Simulation summary

r2SCAN+rVV10 predicts that Pca2₁ ZrO2 with Ca on 3.12% and Nb on 6.25% of the cation sites (fully relaxed (zero stress), one Zr29Nb2CaO64 SQS realization, single ferroelectric domain, Voigt axes 1 ∥ long lattice vector and 3 ∥ P counted from fluorite) has an e33 (clamped-ion) of 0.66 C/m², an ionic contribution to the piezoelectric coefficient e33 of -2.30 C/m² and a clamped-ion C33 of 420 GPa. r2SCAN+rVV10 predicts that wurtzite GaN with 4.17% Zn on the cation sublattice and 4.17% O on the anion sublattice (zero pressure, one Ga46Zn2N46O2 SQS, single-domain state) has an e33 (clamped-ion) of -0.86 C/m², an ionic contribution to the piezoelectric coefficient e33 of 1.67 C/m² and a clamped-ion C33 of 458 GPa. r2SCAN+rVV10 gives charge-compensated La/Y co-doped polar orthorhombic HfO2 (Pca2_1) with La on 6.25% and Y on 6.25% of cation sites and vacancies on 3.12% of O sites (fully relaxed (zero stress), one Hf28La2Y2O62 SQS realization, single ferroelectric domain, Voigt axes 1 ∥ long lattice vector and 3 ∥ P counted from fluorite) an e33 (clamped-ion) of 0.48 C/m², an ionic contribution to the piezoelectric coefficient e33 of -1.47 C/m² and a clamped-ion C33 of 434 GPa. r2SCAN+rVV10 gives wurtzite AlN alloyed with B and Y at 4.17% and 4.17% of the cation sites, respectively (zero pressure, one Al44B2Y2N48 SQS, single-domain state) an e33 (clamped-ion) of -0.46 C/m², an ionic contribution to the piezoelectric coefficient e33 of 2.00 C/m² and a clamped-ion C33 of 466 GPa. r2SCAN+rVV10 gives Pca2₁ Hf0.5Zr0.5O2 with 12.5% Al on cation sites and 6.25% F on anion sites (fully relaxed (zero stress), one Hf14Zr14Al4O60F4 SQS realization, single ferroelectric domain, Voigt axes 1 ∥ long lattice vector and 3 ∥ P counted from fluorite) (remark: a more distorted form of the stress-free polar phase is lower) an e33 (clamped-ion) of 0.47 C/m², an ionic contribution to the piezoelectric coefficient e33 of -2.19 C/m² and a clamped-ion C33 of 440 GPa. r2SCAN+rVV10 predicts that charge-compensated Y/Ga co-doped polar orthorhombic Hf0.5Zr0.5O2 (Pca2_1) with Y on 6.25% and Ga on 6.25% of cation sites and vacancies on 3.12% of O sites (fully relaxed (zero stress), one Hf14Zr14Y2Ga2O62 SQS realization, single ferroelectric domain, Voigt axes 1 ∥ long lattice vector and 3 ∥ P counted from fluorite) has an e33 (clamped-ion) of 0.53 C/m², an ionic contribution to the piezoelectric coefficient e33 of -1.63 C/m² and a clamped-ion C33 of 430 GPa. r2SCAN+rVV10 gives polar orthorhombic (Pca2_1) ZrO2, Ta on 12.5% of cation sites, compensating cation vacancies on 3.12% of cation sites (fully relaxed (zero stress), one Zr27Ta4O64 SQS realization, single ferroelectric domain, Voigt axes 1 ∥ long lattice vector and 3 ∥ P counted from fluorite) an e33 (clamped-ion) of 0.63 C/m², an ionic contribution to the piezoelectric coefficient e33 of -2.54 C/m² and a clamped-ion C33 of 428 GPa. r2SCAN+rVV10 gives charge-compensated Al/Sc co-doped polar orthorhombic Hf0.5Zr0.5O2 (Pca2_1) with Al on 3.12% and Sc on 3.12% of cation sites and vacancies on 1.56% of O sites (fully relaxed (zero stress), one Hf15Zr15AlScO63 SQS realization, single ferroelectric domain, Voigt axes 1 ∥ long lattice vector and 3 ∥ P counted from fluorite) an e33 (clamped-ion) of 0.59 C/m², an ionic contribution to the piezoelectric coefficient e33 of -2.05 C/m² and a clamped-ion C33 of 439 GPa.